Computed values

Compound  Symmetry  Method  Result
La₂AcGaN₄  Cmcm, no. 63  r2SCAN shifted to the HSE06 gap  refractive index at 589 nm (along a) 2.93; refractive index at 589 nm (along b) 3.04; refractive index at 589 nm (along c) 2.77
SrCo2(PO4)2  P-1  r2SCAN+U shifted to the HSE06 gap  refractive index at 589 nm (at 4° from b) 1.72; refractive index at 589 nm (at 20° from c) 1.74; refractive index at 589 nm (nearly perpendicular to the bc plane) 1.76